DFT results

B3LYP-D4/C-PCM with no outer waters predicts that aqueous [Co(C3H4N2)2(H2O)4]³⁺ (octahedral, singlet, ligand bound by 2 ring N, protonated at ring N ×2; ligand, in any protonation state: pyrazole) has a shortest bond length from Co to the ligand's ring N of 1.904 Å, a longest bond length from Co to the ligand's ring N of 1.909 Å, a min. Co–water bond length of 1.918 angstrom and a max. cobalt–water bond length r(Co–Ow) of 1.950 angstrom.